Within r2SCAN+SOC, the (110) ZnIr$_2$V surface (space group P4/mmm, No. 123) (5.9 Å film) (remark: doubtful) is found to have a density of states within about 0.2 eV of the Fermi level of 0.887 states/eV per atom.

Within r2SCAN meta-GGA, the (110) FeTa surface (space group Pm$\bar{3}$m, No. 221) (4.3 Å film) is found to have a density of states within about 0.2 eV of the Fermi level of 0.911 states/eV per atom, a spin polarisation near the Fermi level of -22.36 % and a largest spin moment on one atom of 1.225 μB.